DFT results

Q: What does HSE06@PBE give for a free-standing 2D crystal of ordered BiSbS1.5Te1.5 in #8 (2 layers)?
A: The theoretical band gap E_g is 0.75 eV.

Task: estimate the DFT-r2SCAN result for TiTaRe2(110) surface in #225 (6.7 Å film) (remark: doubtful: it includes the strain energy of another functional's geometry).
Answer: γ_surf 3.36 J/m^2